With r2SCAN, we obtain for the Mössbauer signal from 193Ir nuclei in DyIr₃B₂ [#191] a quadrupole splitting (Ir) of 2.62 mm/s, a field gradient Vzz (Ir) of 16.4 ×10²¹ V/m² and a field gradient's asymmetry (Ir) of 0.47.